{"compound": "clean AlN(000-1)-2×2 with Al adatoms", "system": "reaction NH3(g) → NH2* + H* (dissociative adsorption; NH2 goes to the Al adatom and H to the N rest atom) at an adatom and the nearest rest atom (bare Al and bare N), 1.00 nm² cell", "method": "r²SCAN+rVV10", "N-Al bond length of the newly formed bond in the product [Å]": 1.79, "H-N bond length of the newly formed bond in the product [Å]": 1.02}
{"compound": "amorphous SiO2 with 4.1 OH per nm²", "system": "reaction O-H* + RuO4 → O-RuO3(OH)* at a full inhibitor layer of butanoic acid (bound by nPrCOOH + OH* → C4H7O2* + H2O; 3.4 per nm²), 1.45 nm² cell", "method": "optB88-vdW//r²SCAN+rVV10", "remark": "not checked against measurements; an unconfirmed saddle; one patch of a glass that a learned potential made; the slab has a lower form", "transition-state energy referenced to the reactants at infinite separation [eV]": 1.38, "activation barrier from the adsorbed state [eV]": 1.98, "shift of the transition-state energy by the inhibitor, inhibited less uninhibited surface, each at its best site [eV]": 0.84}
{"compound": "wurtzite AlN alloyed with Li and Si at 4.17% and 8.33% of the cation sites, respectively", "system": "σ = 0, monodomain, single SQS configuration, Al42Si4Li2N48", "method": "r²SCAN", "remark": "not checked against measurements", "e33 [C m⁻²]": 1.44, "e31 [C m⁻²]": -0.55, "e15 [C m⁻²]": -0.29, "effective piezoelectric stress coefficient e31,f of a clamped film [C m⁻²]": -0.94}
{"compound": "reaction Ti(Cp)* → Ti(cyclo[CCHCHCHCH])* + H* on Si-terminated TiSi(210) (axes b < c < a)", "method": "harmonic transition-state theory on optB88-vdW//rev-vdW-DF2", "remark": "the same calculation in rev-vdW-DF2 missed its lab check on barriers; the barrier may be too low, as DFT didn't follow the whole path", "200 °C forward rate constant, log10(k/s⁻¹)": 2.7, "300 °C forward rate constant, log10(k/s⁻¹)": 4.4, "400 °C forward rate constant, log10(k/s⁻¹)": 5.6, "log10 of the backward rate constant in site⁻¹ s⁻¹ at 300 °C and unit coverages": 6.6}
{"compound": "orthorhombic titanium disilicide", "space_group": "Cmcm, #63", "system": "self-supporting film (orientation (110), thickness 0.46 nm), 8 atomic planes thick, silicon outermost on each side, initially 0.40 Å from the silicon plane beneath, conduction along [001] at 300 K", "method": "r²SCAN", "remark": "not checked against measurements", "Sharvin conductance per unit width [G₀/nm]": 4.20, "ballistic Landauer conductance per cross-sectional area G/A [×10¹⁵ S/m²]": 0.715, "ballistic conductance per unit area normalised by its bulk value": 1.91, "σ/σ_bulk in the constant relaxation time approximation with τ = τ_bulk": 1.45}
{"compound": "hydroxylated m-ZrO2(-111) with 4.5 × 10¹⁴ bridging OH/cm²", "system": "reaction C6H11O* + H2O → C6H12O + OH* at a full inhibitor layer of 3-hexyne (bound by hexyne + H* → C6H11*; 3.0 per nm²), at a gas pressure of 10 Pa, in a 1.33 nm² simulation cell", "method": "transition-state theory on optB88-vdW//r²SCAN+rVV10", "remark": "r2SCAN+rVV10 missed its lab check on layers' densities and losses; the top comes before the co-reactant splits", "activation energy for reaction out of the adsorbed state from the Arrhenius equation at 250 °C [eV]": 1.51, "decadic logarithm of the rate coefficient in s⁻¹ for reaction out of the adsorbed state at 250 °C": -1.6, "log10 kr (reverse reaction, kr in s⁻¹) at 250 °C": 5.5, "log10 of the probability of reaction per gas-surface collision at 250 °C": -8.1}
{"compound": "the gas-phase dissociative ionization e⁻ + Si(allyl)F3 → SiF3⁺ + allyl + 2 e⁻", "method": "CCSD(T)//ωB97X-D3(BJ)", "remark": "not checked against measurements", "thermochemical threshold at 0 K [eV]": 12.72}
{"compound": "bare W(110)", "system": "O atom (bonded to H and C, and to W of the surface) of intact adsorbed BuOH, coverage 0.88 per nm²", "method": "r²SCAN+rVV10", "bond length d(O-H) [Å]": 0.97, "bond length d(O-C) [Å]": 1.46, "d(O–W_surf) [Å]": 2.20, "vertical offset Δz from the highest non-H atom of the pre-adsorption surface [Å]": 2.3}
{"compound": "interstitial H in amorphous In-Ga-Zn oxide (In:Ga:Zn = 3:2:1)", "system": "mean over 4 sites with 2 In around the hydroxyl's O", "method": "HSE06", "remark": "a learned potential made the glass; not checked against measurements", "lowest single-hop barrier for proton transfer to another O, charge +1 [eV]": 0.49}
{"compound": "rutile tin(IV) oxide", "space_group": "P4_2/mnm, #136", "system": "vacancy–hydrogen complex (Va_Sn–H_i), charge -2, spin 1/2, about C1 symmetry, nucleus: Sn with 6 O at 1.95 to 2.09 Å, 4.74 Å from the atom with the most spin", "method": "DD-PBE0 on HSE06 geometries", "remark": "the isotropic part lacks core polarization", "a_iso(¹¹⁹Sn) [MHz]": 11.8, "anisotropic ¹¹⁹Sn hyperfine coupling constant b (A∥ = a + 2b) [MHz]": -0.93}
{"compound": "gas-phase dissociative electron attachment e⁻ + GaMe3(CO) → GaMe2(CO)⁻ + CH3", "method": "ωB97M-V//ωB97X-D3(BJ)", "remark": "not checked against measurements", "thermochemical threshold at 0 K [eV]": 2.29}
{"compound": "NH on Se's site in free-standing monolayer 2H-WSe2", "method": "rev-vdW-DF2", "remark": "not checked against measurements", "formation energy when neutral (from N2 gas, H2 gas and solid Se) [eV]": -0.32}